Calculated properties

At the r2SCAN+rVV10 level, the etch step (*Ge)(*GeH)2GeF + HF(g) + NH3(g) → (*GeH)2GeF2 + *GeH + NH3(g) (HF breaking the Ge-Ge back bond, with NH3 as the proton's relay) on Ge(110), with one H on each top Ge atom (1.36 nm² cell) shows a new Ge-F bond length in the product of 1.76 angstrom and a new Ge-H bond length in the product of 1.54 angstrom.